Computed values

otherwise Cl-covered Si(001)-2×1, reaction SnCl2(g) → SnCl2* (addition to dangling bonds; the Sn atom bridges the two sites) at the two atoms of one dimer (bare Ge and bare Ge), 2.36 nm² cell / r2SCAN+rVV10 / zero-point correction to the reaction energy (from the separated reactants to the product): 0.04 eV
bare W(110) facet, reaction Cu(acac)2 → Cu(acac)* + acac* (dissociative adsorption), 1.13 nm² cell / r2SCAN+rVV10 (remark: other bonds change too) / zero-point correction to the reaction energy (from the separated reactants to the product): -0.12 eV